Simulation summary

B2GP-PLYP-D3(BJ)//ωB97X-D3(BJ) run on gas-phase dissociative ionization e⁻ + Ga(NMe2)3 → Ga(NMe2)2 + NMe2⁺ (rearranged) + 2 e⁻ (remark: not checked against measurements) finished: thermochemical threshold energy at 0 K = 8.94 eV
transition-state theory with Eckart tunneling on ωB97M-V//ωB97X-D3(BJ) run on gas-phase proton-transfer reaction Al(C2H5)2(NH2) + NH3 → Al(C2H5)(NH2)2 + C2H6 (remark: this method missed its lab check on rates) finished: log10 of the rate constant in cm³ molecule⁻¹ s⁻¹ (100 °C, high-pressure limit) = -17.5, log10 of the rate constant in cm³ molecule⁻¹ s⁻¹ (200 °C, high-pressure limit) = -16.6, log10 of the rate constant in cm³ molecule⁻¹ s⁻¹ (300 °C, high-pressure limit) = -15.9, log10 of the rate constant in cm³ molecule⁻¹ s⁻¹ (400 °C, high-pressure limit) = -15.4
r2SCAN molecular dynamics run on Si0.5Ge0.5(100)-(2×1):H, one H per dimer atom, with an added O areal density of 3.3 nm⁻², recoil ejection of SiO2 from the surface, kick along the outward surface normal applied to SiO2 as a unit, bridging ligands included, 1 Si-Ge, 1 Si-O and 2 O-Si surface bonds, Si 2.69 Å beneath the topmost atom, 1.22 nm² supercell, T = 0 K (remark: not checked against measurements; it passes close to another atom; a weaker kick sends it skimming sideways, and might free it in the end; the threshold for a recoil of one of its atoms alone could be quite different) finished: threshold recoil energy (at which the Si leaves as SiO) = 15.5 eV
rev-vdW-DF2//r2SCAN+rVV10 run on F-containing a-HfO2 after O → 2 F exchange at 2.5 O/nm² (rearranged structure), reaction O(surface) + 2 HF(g) → 2 F(surface) + H2O(g), 1.20 nm² surface cell (remark: not checked against measurements; a rebuilt layer, which a real surface needn't reach; one patch of a glass that a learned potential made; the slab may be too thin) finished: mean reaction energy (from 1.7 per nm² up to this coverage) = -1.20 eV
rev-vdW-DF2 run on bare rutile TiO2(110), ordered monolayer of the sulfonic acid C10H5F17O3S (R-SO3H → RSO3* + H*, R = 1H,1H,2H,2H-perfluorodecyl, H* on a surface anion), 3.49 molecules per nm², 2 per cell (remark: sensitive to the slab's thickness) finished: number of gauche bonds in the tails = 0 per cell, mean number of bonds to the surface = 1.5 per molecule, mean bond length from the molecule's O to the surface's Ti = 2.05 Å
r2SCAN on HSE06 geometries run on zircon-type ZrSiO4, pair made of a F-for-O substitution and a F-for-O substitution (FO–FO), charge +1, spin 1/2, about C2 symmetry, nucleus: Zr with 6 O at 2.14 to 2.33 Å and 2 F at 2.32 Å, with the most spin (remark: this charge is never the stable one) finished: net spin on the atom (in its Voronoi cell) = 0.704 electrons
rev-vdW-DF2 run on pristine GaN(10-10), ordered monolayer of the phosphonic acid C11H26NO3P (R-PO(OH)2 → RPO3H* + H*, R = 11-aminoundecyl, H* on a surface anion), 2.43 molecules/nm², 2 per cell (remark: not checked against measurements; protons moved, so the layer isn't quite the equation's product) finished: reaction energy per molecule (from the uncoated surface and the gas, negative if favourable) = -5.93 eV, reaction energy per area (from the uncoated surface and the gas, negative if favourable) = -14.4 eV/nm²
PBE0-D3(BJ)/SMD//B3LYP-D4 with no outer waters run on aqueous conversion of [MoO(C3H2O4)(OH)(H2O)2] (distorted octahedral, doublet, ligand bound by 2 carboxyl O) to [MoO(C3H2O4)(OH)(H2O)] (trigonal bipyramidal, doublet, ligand bound by 2 carboxyl O), balanced by liquid water; ligand, in any protonation state: malonate (remark: not checked against measurements) finished: standard Gibbs energy change at 25 °C = 1.0 kJ/mol
r2SCAN+rVV10//rev-vdW-DF2 run on the reaction Ni(tmeda)Cl2* → Ni(tmeda)Cl* + Cl* on Ni/Si-terminated NiSi(111) precovered with 5.2 Cl per nm², 1.54 nm² cell, tmeda: tetramethylethylenediamine (remark: the same calculation in rev-vdW-DF2 missed its lab check on clean surfaces' barriers; the layer rearranges into a higher form than its reference, and a lower one may exist; the search may have missed a lower arrangement of the layer; any barrier to entering the layer is left out; may be bound too weakly, as this method favours another spin; the top lies below the separated reactants or products) finished: energy of the transition state relative to the gas-phase reactant = -1.00 eV
harmonic transition-state theory on RPBE//rev-vdW-DF2 run on *MoN(PF3)3 → *MoN(PF3)2 + *PF3 on β-Mo2N(001) (Mo/N-terminated) finished: log10 of the backward rate constant in s⁻¹ (300 °C, per site at unit coverages) = 9.6
r2SCAN+rVV10 on rev-vdW-DF2 geometries run on bare Rh(111), ordered monolayer of the amine C10H6F17N (R-NH2 → RNH2*, R = 1H,1H,2H,2H-perfluorodecyl) (remark: not checked against measurements; a small difference, which magnifies errors) finished: reaction energy per added molecule (on going from 2.30 to 2.68 per nm², negative if favourable) = -2.1 eV, reaction energy per added molecule (on going from 2.68 to 3.22 per nm², negative if favourable) = -1.8 eV
PBEsol on HSE06 geometries run on aluminium nitride (AlN), Ti-for-Al substitution (TiAl), charge 0, spin 1/2, about Cs symmetry, nucleus: Ti with 4 N at 1.96 to 2.06 Å, part of the defect and with the most spin finished: net spin on the atom (in its Voronoi cell) = 0.790 electrons
HSE06 on r2SCAN geometries run on crystalline InGaZnO4 (R3m) at a substitutional Sb doping level of 3.1×10²¹/cm³ (Zn-site fraction 25%), crystal whose Ga and Zn sit in distinct layers, charge-neutral dopants in a periodic supercell, lattice of the undoped host from r2SCAN, local symmetry 1, spin-orbit omitted (remark: this method missed its lab check; the host is distorted throughout the cell; another form is close in energy, and other methods may prefer it) finished: calculated change in the band gap (undoped host with as many electrons in jellium) = -0.244 eV, rise of the absorption edge (undoped host with as many electrons in jellium) = 1.878 eV, optical effective mass (undoped host with as many electrons in jellium) = 0.610 m_e, unscreened plasma energy (undoped host with as many electrons in jellium) = 2.63 eV
HSE06//r2SCAN+rVV10 run on initially bare α-MoO3(010), after replacing 5.4 O per nm² by 2 Cl each, 1.29 nm² cell (remark: a rebuilt layer, which a real surface needn't reach; the slab may be too thin) finished: shift of the vacuum level from the unmodified surface (against the potential deep in the slab) = -1.16 eV
r²SCAN run on germanium (Ge) (space group No. 227), ordered Zn-for-Ge substitution (1 per 16 Ge sites), neutral Ge15Zn supercell, space group F-43m, (111)[11-2] shear, all other stress components relaxed finished: distance between the Ge-Zn neighbours that the load stretches most (at 0% shear strain) = 2.424 Å, distance between the Ge-Zn neighbours that the load stretches most (at 1.4% shear strain) = 2.423 Å, distance between the Ge-Zn neighbours that the load stretches most (at 3.5% shear strain) = 2.420 Å, distance between the Ge-Zn neighbours that the load stretches most (at 7% shear strain) = 2.417 Å, distance between the Ge-Zn neighbours that the load stretches most (at 10.5% shear strain) = 2.422 Å, distance between the Ge-Zn neighbours that the load stretches most (at 14% shear strain) = 2.426 Å
r²SCAN run on GaAs (space group F-43m), ordered alloy with Sb on 1 of 4 As sites, neutral Ga4As3Sb cell of symmetry P-43m, in tension along [111], other stresses relaxed (remark: on a coarse k-mesh that may miss the band edges) finished: band gap (from the highest filled to the lowest empty level, so zero if the guest adds carriers, at r2SCAN's highest stress) = 0.00 eV
r2SCAN+rVV10 run on free-standing (001) slab of polar orthorhombic (Pca21) Hf0.5Zr0.5O2 with 6 cation layers, polar axis c, Hf and Zr in alternate planes, 1×2 cell, with 2 × (OH⁻ added on the positive face and H⁺ added on the negative face), doped with 2 N for O and 1 O vacancy per 53 Å² cell, dopants in the outermost cation layer at the polarization's negative face (remark: not checked against measurements; includes a lasting rearrangement of the host) finished: mean change on doping in the bond vectors of cation layer 1 (counted from the polarization's positive face) = 0.00 Å, mean change on doping in the bond vectors of cation layer 2 (counted from the polarization's positive face) = 0.01 Å, mean change on doping in the bond vectors of cation layer 3 (counted from the polarization's positive face) = 0.02 Å, mean change on doping in the bond vectors of cation layer 4 (counted from the polarization's positive face) = 0.06 Å, mean change on doping in the bond vectors of cation layer 5 (counted from the polarization's positive face) = 0.25 Å, mean change on doping in the bond vectors of cation layer 6 (counted from the polarization's positive face) = 0.69 Å
binary-encounter-Bethe (BEB) theory on G0W0 levels//ωB97X-D3(BJ) run on gaseous TaF(NH2), name: amidofluorotantalum (remark: not checked against measurements; a ground state's spin is unsure) finished: total electron-impact ionization cross section at 8 eV = 0.254 Å², total electron-impact ionization cross section at 10 eV = 1.18 Å², total electron-impact ionization cross section at 12 eV = 2.08 Å², total electron-impact ionization cross section at 15 eV = 3.32 Å², total electron-impact ionization cross section at 20 eV = 5.33 Å², total electron-impact ionization cross section at 30 eV = 7.82 Å²
HSE06 on r2SCAN geometries run on amorphous InGaZnO4 of low density (5.53 g/cm³), In atom (with a share of the trapped electrons; neighbours O at 2.11, 2.13, 2.38 and 2.56 Å; nearest metal In at 2.81 Å; 1.45 Å from the defect) at an O vacancy with one H 2.2 Å away (charge -1; as H on metal; the missing O was bonded to 2 In and 1 Ga; the metals nearest to the vacant site are In at 1.4 Å, In at 1.9 Å, Ga at 2.9 Å, Zn at 3.0 Å and Ga at 3.1 Å) (remark: such values missed their lab check, which had only other elements; a learned potential made the glass; it may ionize in a larger cell; metals trap two of the electrons, and in HSE06 such forms are almost never as stable as charge +1; the sign means little, as η is near 1) finished: quadrupole coupling C_Q of ¹¹⁵In = -377 MHz, field-gradient asymmetry η = 0.98
RPBE//r2SCAN+rVV10 run on initially bare Ag(100), after adsorbing 6.0 O per nm², removal of one surface atom as Ag(g), 1.33 nm² cell (remark: not checked against measurements; an upper bound) finished: removal energy (at the easiest site found, with any ligands taken from the surface) = 1.92 eV
r2SCAN on r2SCAN+rVV10 geometries run on β-Si3N4(0001) carrying 6.0 F nm⁻² and 6.0 NH nm⁻², intact adsorbed AlMe2(OiPr), adsorbed at an areal density of 0.67/nm² (remark: at best metastable, as a reacted form is lower) finished: shift of the vacuum level by the adsorbate (relative to the adsorbate-free surface) = 0.11 eV
r²SCAN run on Al at the Σ9 (114)[1-10] symmetric tilt grain boundary in bcc W, one solute atom per 0.85 nm² (remark: not checked against measurements) finished: free-surface segregation energy from a substitutional site in bulk W (negative if bound) (solute at its most stable site on either fracture surface) = -2.07 eV
r2SCAN+rVV10 run on hydrogen-passivated Si(100)-2×1 surface with one hydrogen atom on each dimer atom, etch step (*Si)2(*SiH)Si• + SF4(g) → (*Si)2(*SiH)SiF + SF3(g) (the dangling bond taking F from SF4), 1.18 nm² surface cell finished: change in the cell's outward dipole (at the transition state, from the surface before the step) = -0.39 e Å, Hirshfeld charge of the reacting Si atom (at the transition state) = 0.10 e, Hirshfeld charge of the reacting S atom (at the transition state) = 0.42 e, Hirshfeld charge of the reacting F atom (at the transition state) = -0.16 e
binary-encounter-Bethe (BEB) theory on G0W0 levels//ωB97X-D3(BJ) run on gaseous Mg(NMe2)(OH), name: (dimethylamido)(hydroxo)magnesium (remark: this method missed its lab check) finished: peak total electron-impact ionization cross section = 13.8 Å²